DFT results

At the r2SCAN level, YMo<sub>2</sub>N<sub>5</sub> in P-1 (remark: the magnetic order is undecided) shows a max. atomic moment of 0.18 μ_B, a magnetisation μ<sub>0M</sub> of 0.01 T, an abs((N_↑ − N_↓)/(N_↑ + N_↓)) at E<sub>F</sub> of 37 % and a min(E<sub>non</sub>-FM) − E<sub>FM</sub> of 4 meV per magnetic atom.

According to r2SCAN, Mn<sub>3</sub>Al<sub>2</sub>Si<sub>4</sub> in Cmcm has a max. atomic moment of 1.48 μ_B, a magnetisation μ<sub>0M</sub> of 0.00 T and an abs((N_↑ − N_↓)/(N_↑ + N_↓)) at E<sub>F</sub> of 0.00 %.